Simulation summary

clean TiN (100) facet, reaction ZrCp(NMe2)3 → Zr(C5H5)(NMe2)2* + NMe2* (ZrCp(NMe2)3 = (cyclopentadienyl)tris(dimethylamido)zirconium) at a full inhibitor layer of aniline (bound by aniline → C6H6N* + ½ H2; 4.5 per nm²), 1.78 nm² supercell by r2SCAN+rVV10 (remark: not checked against measurements; from a constrained structure, not a true saddle; its electronic state is in doubt; the inhibitors move aside, over an unknown barrier) → Ea from the adsorbed state 4.77 eV
a-HfO2 slab with 6.7 surface OH per nm², reaction OctPO3H2 → C8H18O3P* + H* (by O-H scission; OctPO3H2 = octylphosphonic acid), 2.39 nm² supercell by HSE06-D3(BJ)//r2SCAN+rVV10 (remark: r2SCAN+rVV10 missed its lab check on barriers; a lower path may exist; one patch of a glass that a learned potential made) → Ea from the adsorbed state 0.03 eV, transition-state energy referenced to the reactants at infinite separation -2.48 eV
a-SiO2 (4.1 Si-CH3/nm²), reaction Ru(PhEt)(Et-chd) → Ru(PhEt)* + Et-chd (Ru(PhEt)(Et-chd) = (1-ethyl-1,4-cyclohexadiene)(ethylbenzene)ruthenium), 1.45 nm² supercell by rev-vdW-DF2//r2SCAN+rVV10 (remark: r2SCAN+rVV10 missed its lab check on barriers; a lower path may exist; from a constrained structure, not a true saddle; may include the release of crowding strain; one patch of a glass that a learned potential made; the slab may have a lower form) → Ea from the adsorbed state 2.97 eV, transition-state energy referenced to the reactants at infinite separation 2.31 eV